Zr substituting for Ca in C15 CaAl2 [Fd-3m] (12.5% Zr) was studied in r2SCAN meta-GGA, where its N(E) within ~0.4 eV of E_F equals 0.410 states/eV per atom. Within HSE06 hybrid DFT, ordered Cd0.5Hg0.5Se0.5Te0.5 (11-20) [R3m, no. 160] (8.9 Å film) is found to have a calculated E_g (direct) of 1.554 eV. Within rev-vdW-DF2, ordered WS0.25Se1.75 [Cm, no. 8] is found to have a harmonic mean of the directional hole effective masses of 0.879 mₑ. Within SevenNet-0 (machine-learned potential), B33 HfNi [Cmcm, no. 63] is found to have a V/N of 16.3 Å³ per atom. Al_Sn in Ge2Sn [P-3m1, no. 164] (1 in 8) was studied in PET-OMat-S (machine-learned potential), where its substitution energy E_sub equals -0.12 eV. Within DFT (PBEsol), the (101) surface of θ-Al2Cu [I4/mcm] (5.6 Å film) is found to have an E_surf of 1.31 J/m^2. Within DFT (PBEsol), C7Nb2Ta3Ti2 [R3m, no. 160] is found to have a formation energy from the elements of -0.75 eV atom⁻¹. Within DFT (PBEsol), H_i^{0} in Al2Ni [P-3m1, no. 164] (27-atom cell) is found to have a largest host-atom relaxation distance of 0.054 Å. The (001) surface of CoPtAl2 [P21] (14.2 Å film) was studied in DFT (PBEsol), where its N(E) within ~0.2 eV of E_F equals 0.646 states/eV per atom, its spin polarisation near the Fermi level equals -12.93 % and its maximum site-projected spin moment equals 0.554 μ_B. An isolated sheet of STaTe [R3m, no. 160] (3 layers) was studied in DFT-LDA (remark: doubtful), where its electron work function equals 4.46 eV. ClKO3 phase II (11-20) (8.6 Å film) was studied in r2SCAN meta-GGA, where its E_surf equals 0.18 J/m^2. The (11-20) surface of AlB2-type ZrB2 [P6/mmm] (7.9 Å film) was studied in r2SCAN meta-GGA, where its N(E) within ~0.2 eV of E_F equals 0.393 states/eV per atom. Within DFT (PBE), C substituting for N (site 2 of 2) in beta-Si3N4 [P63/m] (1 in 16) is found to have a substitution energy E_sub of 3.42 eV. Within PBE+D3(BJ), an isolated sheet of Sb2SeTe2 [R-3m, no. 166] (1 layer) is found to have an avg. NN distance r_NN of 2.947 Å, a thickness excluding van der Waals radii of 7.285 Å and an a-axis length of 4.158 Å. The (10-10) surface of Ti [P6/mmm] (10.6 Å film) was studied in SevenNet-l3i5 (machine-learned potential), where its E_surf equals 1.64 J/m^2. When Ti (phase not stated) is measured, the mean surface energy is 1.7 J/m² (high temperature, printed temperature unit doubtful). Within DFT (PBE), In2N4ScY [C2/m, no. 12] is found to have a formation energy from the elements of -0.73 eV atom⁻¹. Within PBE+U, N_O (next to 3 Al and 1 Cu) in AgAl2CuO4 [P-6m2, no. 187] (1 in 16) is found to have a total spin moment m_s of the cell of 1 μ_B and a maximum site-projected spin moment of 0.246 μ_B. Ni2TiW (110) [P4/mmm, no. 123] (5.6 Å film) was studied in r2SCAN+rVV10, where its N(E) within ~0.2 eV of E_F equals 0.955 states/eV per atom, its spin polarisation near the Fermi level equals -5.23 % and its maximum site-projected spin moment equals 0.749 μ_B. Sb substituting for Sn in delta-AuSn [P63/mmc] (1 in 16) was studied in DFT (PBE), where its a-axis length equals 4.420 Å, its cell parameter along the c axis equals 5.641 Å, its ⟨d⟩ from the doped site to its 6 NNs equals 2.927 Å and its volumetric strain based on volume per atom equals 0.410 %. Zn_Hg (site 2 of 2) in Cd2HgS3 [P3m1, no. 156] (1 in 6) was studied in DFT (PBE) (remark: doubtful: it includes the strain energy of another functional's geometry), where its substitution energy E_sub equals -1.33 eV. orthorhombic NaO4Cl [Cmcm] was studied in PBE0@PBE, where its calculated largest gap near E_F equals 8.563 eV and its calculated HOMO-LUMO energy gap ΔE_HL equals 8.563 eV. Ga3PSb2 (010) [Imm2, no. 44] (18.7 Å film) was studied in r2SCAN meta-GGA, where its avg. NN distance r_NN equals 2.461 Å, its film thickness measured between the outermost atomic centers equals 17.17 Å and its shortest nearest-neighbor distance equals 2.335 Å. Ag (110) [Fm-3m, no. 225] (5.7 Å film) was studied in revPBE+D3(BJ) (remark: doubtful: it includes the strain energy of another functional's geometry), where its E_surf equals 1.94 J/m^2. As measured, Ag (Fm-3m) has a mean surface energy of 1.12 J/m² (polycrystal). Within DFT (PBEsol), N2TaZr [P-3m1, no. 164] is found to have a formation energy from the elements of -1.33 eV atom⁻¹.